## HfO2(001) (monoclinic, clean surface), C atom (in C5HF6O2; bonded to O and 2 C) of reacted hexafluoroacetylacetone (enol) (split into C5HF6O2 (on Hf and O) and H (on O)), coverage = 0.95/nm2
PBEsol ΔSCF on r2SCAN+rVV10 geometries results
remark: its lab check passed, but had no case like this; the surface is metastable, as it has a lower form; other products may be lower
binding energy E_b of the carbon 1s level with respect to the vacuum level of the surface without adsorbates (calibrated to one measured line): 291.74 eV

## (101) surface of α-cristobalite SiO2 with OCH3 at a coverage of 4.9 nm⁻², C atom (in CH3AlCl; bonded to 3 H and Al) of reacted AlMe2Cl (split into CH3AlCl (on O) and C2H6 (with CH3 from the slab, with no bond to the surface)), coverage = 0.61/nm2
r2SCAN ΔSCF on r2SCAN+rVV10 geometries results
remark: its lab check passed, but had no case like this; other products may be lower
binding energy E_b of the carbon 1s level with respect to the vacuum level of the surface without adsorbates (calibrated to one measured line): 287.98 eV